Simulation summary

MoCl5 adsorbed on Mo(321) precovered with 5.4 Si per nm², 1.11 nm² cell / rev-vdW-DF2 (remark: this method missed its lab check on clean surfaces; an adsorbed state may be short-lived; it may split as it lands; the clean surface was searched harder than the layer) / shift in adsorption energy vs. the clean surface (positive if weaker) 2.81 eV